formula & space group & theory & shear modulus G [GPa] & Young's modulus (Y) [GPa] \\
\hline
SrLa6ThZr6N14 & R-3 & DFT-r2SCAN & 104 & 260 \\